First-principles data

[r²SCAN+rVV10] ferroelectric orthorhombic (Pca2_1) ZrO2 with 3.12% uncompensated oxygen vacancies (per O site), Zr32O62 cell, single-domain (111) film at -2% equibiaxial strain, index 1 for the long axis and 3 for the direction of polarization with respect to fluorite: clamped-ion piezoelectric constant e33 = 0.66 C/m², internal-strain part of the piezoelectric constant e33 = -3.36 C/m², clamped-ion elastic constant C33 = 419 GPa
[r²SCAN with HSE06 band edges] magnesium oxide MgO in Fm-3m, No. 225, F replacing O (F_O) (remark: a further charge may be stable; this method missed its lab check): highest stable charge = 1 e, lowest stable charge = 0.00 e
[r²SCAN with spin–orbit coupling] Zr5Sn4 in P63/mcm, r2SCAN structure: product ρλ of resistivity and mean free path (constant mean free path, along a) = 33.2 ×10⁻¹⁶ Ω m², product ρλ of resistivity and mean free path (constant mean free path, along c) = 15.6 ×10⁻¹⁶ Ω m², product ρλ of resistivity and mean free path (constant mean free path, from the conductivity's mean over directions) = 24.2 ×10⁻¹⁶ Ω m²
[r²SCAN+rVV10] HBr-adsorbed anatase TiO2(101) (7.8 HBr/nm², initially bare), lateral cell area of 1.16 nm² (remark: a rebuilt layer, which a real surface needn't reach): mean Bader charge before the modification (surface O bonded to 1 H of the added atoms) = -1.04 e, mean Bader charge after the modification (surface O bonded to 1 H of the added atoms) = -1.24 e, mean length of the intact back bonds to Ti before the modification (surface O bonded to 1 H of the added atoms) = 1.829 Å, mean length of the intact back bonds to Ti after the modification (surface O bonded to 1 H of the added atoms) = 1.965 Å
[r²SCAN+rVV10] Ga-doped m-Hf0.5Zr0.5O2 (P21/c), 6.25 cat% Ga, with 1.56% compensating O vacancies, fully relaxed, single Hf15Zr15Ga2O63 SQS: density = 7.808 g/cm³, effective polar phonon frequency = 343 cm-1
[r²SCAN on r²SCAN+rVV10 geometries] Si3N4 (amorphous, 4.3 NH2 + 4.3 NH per nm²), C atom (in C7H6O; bonded to H and 2 C; one of 5 alike) of reacted benzaldehyde (inserted into a surface Si-N bond), adsorbate coverage of 0.86 per nm² (remark: one small patch, and a learned potential made the glass; the surface is metastable, as it has a lower form; other products may be lower): Bader charge of C (ground state) = 0.14 e, Bader charge of C (with the core hole, counting its charge) = -1.23 e, adsorbate's gain of Bader electrons with the core hole (which overstates the charge transfer) = 0.14, range of the initial-state C 1s shifts over the like atoms (highest less lowest) = 0.10 eV
[ωB97M-V without VV10//ωB97X-D3(BJ)] gaseous SbOF3, name: trifluorooxoantimony (remark: not checked against measurements): mean static electronic polarizability = 5.93 Å³
[LAK on r²SCAN geometries] amorphous indium gallium oxide with an atomic In:Ga ratio of 1:1, In atom (bonded to 6 O; 2.85 Å from the defect) at an O vacancy holding one H (charge +1; as H on metal; the missing O was bonded to 2 In and 2 Ga; nearest metals In at 2.2 Å, Ga at 2.4 Å, Ga at 2.4 Å, In at 2.8 Å and Ga at 3.4 Å) (remark: such values missed their lab check, which had only other elements; a learned potential made the glass): quadrupole coupling C_Q of ¹¹⁵In = -299 MHz
[ωB97M-V/SMD//B3LYP-D4] the aqueous cleavage of the Ti-N bond of Ti(OOH)(OH)2-NHTi(OH)3 (a cluster model of titanium nitride in peroxide) by HCl, 3 further explicit waters, etchant at 1 mol/L, its parts already together, a path on which the metal first binds the new group (remark: this method missed its lab check; includes the metal's uptake of water; the metal may hold too few waters; forms with a further bridge, which can be much lower, were left out): electronic energy of the reactant complex relative to the separated reactants = -80.2 kJ/mol, electronic energy of the first transition state relative to the separated reactants (Ti-Cl forms) = -67.7 kJ/mol, electronic energy of the intermediate relative to the separated reactants (with the bond whole and a new group other than water on the metal) = -100.1 kJ/mol, electronic energy of the second transition state relative to the separated reactants (Ti-N breaks) = -54.9 kJ/mol, electronic energy of the product complex relative to the separated reactants = -121.3 kJ/mol
[rev-vdW-DF2] splitting of surface-bound SiHCl into surface-bound SiCl and one hydrogen adatom on the nickel/silicon-terminated (010) face of NiSi (b the shortest axis, c the longest) (remark: the saddle has no imaginary mode on a rigid slab): Si-H distance in the transition state (breaking bond) = 2.17 Å, net Bader charge on the adsorbate in the transition state = -0.38 e, zero-point correction to the forward barrier = -0.05 eV
[optB88-vdW//rev-vdW-DF2] reaction ZrCpCl* → ZrCl* + (Cp)* on Si-terminated ZrSi2(021) (axes c < a < b) (remark: this method puts whole depositions too far uphill): reaction energy (each species adsorbed separately) = 1.05 eV
[r²SCAN+rVV10] clean Mo(110) surface, inhibitor layer of benzoic acid (bound by PhCOOH → C7H5O2* + ½ H2), lateral cell area: 1.54 nm² (remark: this method missed its lab check on layers' densities and losses): reaction energy per added molecule (from 0 to 0.7 per nm²) = -4.79 eV, reaction energy per added molecule (from 0.7 to 1.3 per nm²) = -4.57 eV, reaction energy per added molecule (from 1.3 to 2 per nm²) = -4.78 eV, reaction energy per added molecule (from 2 to 2.6 per nm²) = -1.82 eV
[HSE06-D3(BJ)//r²SCAN+rVV10] hydroxylated monoclinic ZrO2(001), with 7.5 bridging OH per nm², reaction O-H* + Hf(NEtMe)4 → O-Hf(NEtMe)3* + HNEtMe (first ligand exchange), periodic cell with a 1.07 nm² cross section (remark: r2SCAN+rVV10 missed its lab check on barriers): overall barrier (largest rise from any state to a later one, desorption included) = 0.87 eV
[HSE] near-interface Si dangling-bond defect (two Ge neighbors, one O neighbor) in HfO2/SiO2/strained Si0.75Ge0.25(001) (lattice-matched in plane to Si), 0.4 Å into the Si0.75Ge0.25 from interface 4, the lower (001) face of Si0.75Ge0.25 against SiO2, total charge 0, reaction: Si-H + NH3 → Si-NH2 + H2 (remark: one path at one site in one model; the molecule starts bonded to another atom; not checked against measurements): forward barrier = 2.73 eV
[scalar-relativistic r²SCAN] an isolated pair of neutral Zr and Ta atoms, lowest electronic state found, classical scattering by the repulsive part of the potential, Zr striking Ta at rest, by laboratory energy (remark: not checked against measurements): nuclear stopping cross section (at 150 eV) = 321 eV Å², nuclear stopping cross section (at 451 eV) = 643 eV Å², nuclear stopping cross section (at 1504 eV) = 1250 eV Å², nuclear stopping cross section (at 4512 eV) = 2080 eV Å²
[HSE06 on r²SCAN geometries] amorphous In-Ga-Zn-O (In:Ga:Zn = 10:1:1), O atom (bonded to 3 In and 1 Ga; 3.28 Å from the defect) at an O vacancy (charge 0; the missing O was bonded to 3 In; nearest metals In at 1.8 Å, In at 1.8 Å, In at 3.0 Å, In at 3.2 Å and In at 3.5 Å) (remark: such values missed their lab check; a learned potential made the glass): quadrupole coupling C_Q of ¹⁷O = -0.74 MHz
[r²SCAN+rVV10] H-terminated Si(110) surface, one H atop each top Si atom, after Cl substitution of 0.8 H nm⁻², lateral cell area of 1.25 nm²: number of broken back bonds in the cell = 0.0
[DFT-LDA] a 5-layer stack of GaSe in AbbA BccB CaaC AbbA BccB stacking, sites lettered from the bottom, anions in capitals (remark: not checked against measurements; the LDA lacks long-range dispersion): interlayer binding energy (per interface) = 8.88 meV/Å²
[r²SCAN+rVV10] m-Hf0.5Zr0.5O2 (010) slab in vacuum (P21/c, 6 cation layers), Hf and Zr ordered in alternating planes, 1 × (O → NH) per face per 27 Å² surface cell (remark: the same calculation in HSE06 missed its lab check; sensitive to the arrangement of H; the k-mesh can miss a band edge): ionisation energy (from the bulk band edge, mean of both faces) = 7.04 eV
[HSE06-D3(BJ)//r²SCAN+rVV10] clean GaAs(001)-β2(2×4), reaction H2S(g) → SH* + H* (dissociative adsorption) at the two atoms of one dimer (bare As and bare As), the dimer is a top one, 2.55 nm² cell (remark: not checked against measurements; the adsorbed state is at another site): adsorption energy before reaction (negative if bound) = -0.89 eV
[HSE] oxygen vacancy near the a-ZrO2/a-Al2O3 interface, a-Al2O3 side, 2.0 Å from interface 2, local coordination 3 Al + 1 Zr (remark: one site in one model; a metastable level; includes a wider rearrangement of the stack; not converged with the cell's size; a lower structure may be missing; this method missed its lab check; includes rebonding): vertical level above valence band of amorphous ZrO2 (charge +1 to +2) = 2.65 eV, relaxation energy after the vertical transition (charge +1 to +2) = 1.91 eV, mass-weighted displacement ΔQ between the charge states (+2/+1) = 7.3 amu^½ Å
[LAK with a full core hole on r²SCAN geometries] amorphous InGaZnO4 (cooled at 270 K/ps), random O atom, defect-free (remark: such values missed their lab check; a learned potential made the glass): onset of the O K-edge absorption (where the cross-section reaches 0.25 Mb, with 1 eV broadening, calibrated to ZnO's measured peak, mean over the 5 sites where it's bonded to 1 In, 1 Ga and 1 Zn) = 531.94 eV, onset of the O K-edge absorption (where the cross-section reaches 0.25 Mb, with 1 eV broadening, calibrated to ZnO's measured peak, mean over the 3 sites where it's bonded to 1 In, 1 Ga and 2 Zn) = 532.19 eV, onset of the O K-edge absorption (where the cross-section reaches 0.25 Mb, with 1 eV broadening, calibrated to ZnO's measured peak, mean over the 3 sites where it's bonded to 1 In and 2 Zn) = 531.29 eV, onset of the O K-edge absorption (where the cross-section reaches 0.25 Mb, with 1 eV broadening, calibrated to ZnO's measured peak, mean over the 3 sites where it's bonded to 1 In and 3 Zn) = 531.86 eV, centroid of the O K-edge absorption (over 528 to 548 eV, with 1 eV broadening, calibrated to ZnO's measured peak, mean over 32 sites) = 538.42 eV, centroid of the O K-edge absorption (over 528 to 548 eV, with 1 eV broadening, calibrated to ZnO's measured peak, lowest of 32 sites) = 537.90 eV
[LAK ΔSCF on r²SCAN geometries] amorphous In-Ga-Zn-O (In:Ga:Zn = 3:1:2), O atom (neighbours Ga at 1.85 Å (which has 5 O), Zn at 1.97 Å (4 O), Zn at 2.02 Å (4 O), In at 2.25 Å (4 O); 2.87 Å from the defect) at an O vacancy (charge 0; the missing O was bonded to 2 In and 1 Ga; nearest metals In at 1.5 Å, In at 1.6 Å, Ga at 2.9 Å, Ga at 3.1 Å and In at 3.4 Å) (remark: not checked against measurements; a learned potential made the glass; it may ionize in a larger cell; includes a lasting rearrangement of the glass): core-level O 1s binding-energy shift (relative to its element's mean in the defect-free film) = -0.17 eV
[transition-state theory on optB88-vdW//r²SCAN+rVV10] methylated amorphous SiO2 with 2.8 × 10¹⁴ Si-CH3/cm² and 1.4 × 10¹⁴ OH/cm² (SiOCH model), reaction [C4H9O3P]H* + MoO2Cl2 → [C4H9O3P]MoO2Cl* + HCl at a full inhibitor layer of butylphosphonic acid (bound by BuPO3H2 + OH* → PC4H10O3* + H2O; 0.7 per nm²), A = 1.45 nm², P = 10 Pa (remark: not checked against measurements; from a constrained structure, not a true saddle; one patch of a glass that a learned potential made; the constraint may raise the top; the slab may have a lower form; with estimated vibrations): Arrhenius activation energy of the reaction from the adsorbed state (400 °C) = 0.52 eV, log10 of the rate constant of the reaction from the adsorbed state in s⁻¹ (400 °C) = 9.3, log10 of the reaction probability per collision (400 °C) = -1.8